DFT results

trigonal C3NbSi2 in P3m1, Y-for-Nb substitution, 25% Y doping / DFT (PBE) / average DOS within approximately ±0.4 eV of the Fermi level 0.256 states/eV per atom
L10 NiPd in P4/mmm / DFT (PBE) / average DOS within approximately ±0.4 eV of the Fermi level 1.456 states/eV per atom / spin polarization ratio near the Fermi energy -61.46 % / maximum site-projected spin moment 0.831 Bohr magnetons
CaCuH3 in Pm-3m / DFT (PBE) / average DOS within approximately ±0.4 eV of the Fermi level 0.043 states/eV per atom
triclinic Se7Ta2TeW2 in P1, Cl-for-Se substitution (site 6 of 7), substitution level 1/14 / PBE+D3(BJ) (remark: doubtful) / average DOS within approximately ±0.4 eV of the Fermi level 0.405 states/eV per atom
hexagonal Mo3N4W in P-6m2, neutral Mo vacancy (site 1 of 2), 32-site supercell / LAK / average DOS within approximately ±0.4 eV of the Fermi level 0.341 states/eV per atom
orthorhombic CoFe2Ni5 in Pmmm, neutral Fe-on-Co antisite, 32-site supercell / DFT (PBE) / average DOS within approximately ±0.4 eV of the Fermi level 0.789 states/eV per atom / spin polarization ratio near the Fermi energy -54.59 % / net spin magnetization integrated over the cell 43.05 Bohr magnetons / maximum site-projected spin moment 2.845 Bohr magnetons
trigonal Ge3Si4Sn in P3m1, Bi-for-Sn substitution, substitution level 1/4 / GFN1-xTB (tight binding) / average DOS within approximately ±0.4 eV of the Fermi level 0.192 states/eV per atom
α-tungsten, neutral interstitial H atom, 32-site supercell / DFT (PBE) / average DOS within approximately ±0.4 eV of the Fermi level 0.478 states/eV per atom
Ni4Fe3Pt in I4/mmm / DFT (PBEsol) / average DOS within approximately ±0.4 eV of the Fermi level 0.838 states/eV per atom / spin polarization ratio near the Fermi energy -48.98 % / maximum site-projected spin moment 2.766 Bohr magnetons / formation energy referenced to the P4/mmm phases of NiFe and NiPt -19.66 meV atom⁻¹
Fe3Sn in Fm-3m, neutral Fe-on-Sn antisite, 32-atom cell / DFT (PBE) / average DOS within approximately ±0.4 eV of the Fermi level 0.868 states/eV per atom / spin polarization ratio near the Fermi energy -33.41 % / net spin magnetization integrated over the cell 53.45 Bohr magnetons / maximum site-projected spin moment 2.546 Bohr magnetons
monoclinic Mo3ReS4Se4 in Pm, Br-for-S substitution (site 2 of 4), 25% Br doping / PW91 / average DOS within approximately ±0.4 eV of the Fermi level 0.204 states/eV per atom
NbS6W2, neutral S-on-W antisite (site 1 of 2) in a sheet, 27-site supercell / DFT (PBEsol) / average DOS within approximately ±0.4 eV of the Fermi level 0.425 states/eV per atom
NbMoTe4 in P-6m2, neutral H interstitial, 24-atom cell / rev-vdW-DF2 / average DOS within approximately ±0.4 eV of the Fermi level 0.328 states/eV per atom
tetragonal nickel cobalt sulfide in I41/amd, Sn-for-Co substitution, substitution level 1/8 / DFT (PBEsol) / average DOS within approximately ±0.4 eV of the Fermi level 0.583 states/eV per atom
hexagonal STaTe in P-6m2 / PBE+D3(BJ) (remark: doubtful) / average DOS within approximately ±0.4 eV of the Fermi level 0.805 states/eV per atom
triclinic LiNa2Ni3O6 in P-1 / DFT (PBEsol) / average DOS within approximately ±0.4 eV of the Fermi level 0.346 states/eV per atom / spin polarization ratio near the Fermi energy 71.73 % / maximum site-projected spin moment 0.735 Bohr magnetons
MgCoNi2C in P4/mmm / DFT (PBEsol) / average DOS within approximately ±0.4 eV of the Fermi level 0.644 states/eV per atom
hexagonal Ga4Ti5 in P63/mcm, Hf-for-Ti substitution (14-fold site), 10% Hf doping / WC / average DOS within approximately ±0.4 eV of the Fermi level 1.028 states/eV per atom
tetragonal HfN2Ti in P4/mmm / vdW-DF-cx / average DOS within approximately ±0.4 eV of the Fermi level 0.383 states/eV per atom
KRbCrF6 in F-43m / PBE+U (remark: doubtful) / average DOS within approximately ±0.4 eV of the Fermi level 0.422 states/eV per atom / spin polarization ratio near the Fermi energy 100 %
AuSn2Sb2 in P-1 / r²SCAN+D3(BJ) / average DOS within approximately ±0.4 eV of the Fermi level 0.395 states/eV per atom
orthorhombic Co3FeMn2P3 in Amm2 / DFT-LDA (remark: doubtful: the average over energy may be far from the value at the Fermi level itself, and can even change the other way) / average DOS within approximately ±0.4 eV of the Fermi level 0.749 states/eV per atom / spin polarization ratio near the Fermi energy -26.62 %
cubic NbRu2Ti in Fm-3m, Mo-for-Ti substitution, 25% Mo doping / DFT (PBE) (remark: doubtful) / average DOS within approximately ±0.4 eV of the Fermi level 1.055 states/eV per atom
trigonal Al3As4Ga in P-3m1, Ge-for-Al substitution (site 2 of 2), substitution level 1/12 / DFT-LDA / average DOS within approximately ±0.4 eV of the Fermi level 0.323 states/eV per atom